Calculated properties

When a (11-20)-oriented surface of PbSnSTe (R3m, #160) (4.4 Å film) is calculated with PW91, the ionisation energy is 4.78 eV.
We ran LDA on a (10-10)-oriented surface of wurtzite germanium carbide (P63mc, #186) (5.6 Å film, hydrogen-capped) and found that its ionisation energy is 4.66 eV.